Simulation summary

Formula	Symmetry	System	Functional	Result
t-Se	-	+2% equibiaxial strain in (0001)	PBE+D3(BJ)	lowest q = 0 optical phonon frequency ν_opt (minus sign if imaginary) 120.6 cm^-1
WSi₂	P6/mmm	-	PBE	DOS within ~0.2 eV of EF 0.413 states/eV per atom; Fermi velocity averaged over the Fermi surface 8.275 10⁵ m/s